DFT results

| crystal | system | theory | remark | impurity segregation energy from the most stable site in the molybdenum bulk (negative if the impurity is bound) [eV] |
|---|---|---|---|---|
| interstitial C at the asymmetric 52.2° grain boundary (3 -4 0)/(2 -11 10) (Σ75) in bcc Mo | site ranked 118 of 140 from the most stable by a learned potential, 0.67 solute atoms per nm² | r2SCAN | not checked against measurements | -0.23 |